Simulation summary

a-InGaZnO4 at a low density of 5.24 g/cm³, O atom (bonded to 1 Ga and 2 Zn; to 2 Ga and 2 Zn without the defect; 1.71 Å from the defect) at an O vacancy (charge 0; the missing O was bonded to 1 Ga and 2 Zn; nearest metals Ga at 1.6 Å, Zn at 1.7 Å, Zn at 2.1 Å, Zn at 2.9 Å and Ga at 3.0 Å)
functional: r²SCAN
remark: such values missed their lab check; a learned potential made the glass; includes a lasting rearrangement of the glass; the sign means little, as η is near 1
C_Q(¹⁷O): -4.17 MHz
η (EFG): 0.90